First-principles data

Calculations on the (001) surface of TiNbCu2 (space group P2/m) (8.8 Å film) with PW91 yield a density of states within about 0.2 eV of the Fermi level of 1.169 states/eV per atom.
With LDA, we obtain for a (100)-oriented NiIr<sub>2</sub>Si<sub>6</sub> surface (space group Immm, No. 71) (5.9 Å thin film) a density of states within about 0.2 eV of the Fermi level of 0.494 states/eV per atom.